Computed values

r2SCAN gives intermetallic SrAuZnGa2 [I-4m2] a calculated energy gap of 0.00 eV.
HSE06 predicts that C12H9Cl4N2O2 [P-1] has a calculated energy gap of 1.24 eV.
r2SCAN predicts that intermetallic HfTi6Mn2 [C2/m] has a calculated energy gap of 0.00 eV.
r2SCAN+rVV10 predicts that barium yttrium gold telluride (BaYAuTe3) [P2_1/m] has a calculated energy gap of 0.54 eV.
HSE06 predicts that K2ErPuTe4 [P2/m] (remark: 4f levels left out) has a calculated energy gap of 1.91 eV.
HSE06 gives gallium bismuth phosphide (Ga2BiP) [I-42d] a calculated energy gap of 0.55 eV.
HSE06 gives Ba2SiTe5 [Pnma] a calculated energy gap of 0.64 eV.
HSE06 predicts that C24H26N4Ni2O16 [P-1] has a calculated energy gap of 3.56 eV.
HSE06 predicts that aluminum tungsten rhenium oxide (AlWReO8) [P3m1] has a calculated energy gap of 4.56 eV.
HSE06 predicts that lithium molybdenum oxide (Li5MoO5) [C2/m] has a calculated energy gap of 1.49 eV.
HSE06 predicts that cadmium lead antimonide (Cd2PbSb2) [P-3m1] has a calculated energy gap of 0.33 eV.
HSE06 gives francium lithium plutonium bromide (Fr2LiPuBr6) [Fm-3m] a calculated energy gap of 3.36 eV.
HSE06 predicts that 12R-Ba4ZrRu3O12 has a calculated energy gap of 1.33 eV.
HSE06 gives C14H15N5O6 [Pc] a calculated energy gap of 2.52 eV.
HSE06 gives Fr3VCl6·4H2O [Immm] a calculated energy gap of 3.51 eV.
HSE06 predicts that yttrium tungsten oxide (Y2W2O7) [C2/m] has a calculated energy gap of 0.98 eV.
HSE06 gives AsI3 [R-3] a calculated energy gap of 2.83 eV. As measured, it has a band gap of 2.54 eV (single crystal, linear extrapolation to 0 K).
HSE06 predicts that Ba3SrCa2Te6 [C2/m] has a calculated energy gap of 2.21 eV.
r2SCAN gives La3MgN3 [P4/mmm] a calculated energy gap of 0.00 eV.
HSE06 gives scandium gallium chloride (ScGa2Cl5) [C2/c] a calculated energy gap of 3.30 eV.
HSE06 gives manganese iridium selenide (MnIrSe4) [P2/m] a calculated energy gap of 0.00 eV.
r2SCAN predicts that intermetallic Sr3LaAu4 [Im-3m] has a calculated energy gap of 0.00 eV.
HSE06 predicts that lanthanum cerium vanadium nitride (LaCeVN4) [Cmcm] has a calculated energy gap of 0.00 eV.
r2SCAN predicts that intermetallic ScRuRhGa [F-43m] has a calculated energy gap of 0.00 eV.
r2SCAN+U gives gallium chromium fluoride (GaCrF5) [Immm] a calculated energy gap of 1.86 eV.
HSE06 gives K2SnSi3O9 [P63/m] a calculated energy gap of 5.95 eV.
HSE06 predicts that Li2AgCuS2 [Ibam] has a calculated energy gap of 2.93 eV.
HSE06 gives potassium lithium lutetium antimonide (K2LiLuSb2) [Ibam] a calculated energy gap of 1.67 eV.
HSE06 predicts that strontium zirconium fluoride (SrZrF6) [R-3m] has a calculated energy gap of 8.61 eV.
HSE06 predicts that magnesium cadmium uranium oxide (MgCd2UO6) [P2_1/c] has a calculated energy gap of 3.52 eV.
HSE06 predicts that PbCo2(HPO3)3 [Cm] has a calculated energy gap of 4.51 eV.
HSE06 gives ordered Hf0.75Zr0.25N [Pm-3m] a calculated energy gap of 0.00 eV.